Crystal  Functional  Remark  Point-defect segregation energy from bulk TaN (negative if exothermic) [eV]
interstitial diffusion of H along the (11-21) twin boundary of WC-type TaN  GGA-PBEsol  not checked against measurements  -0.14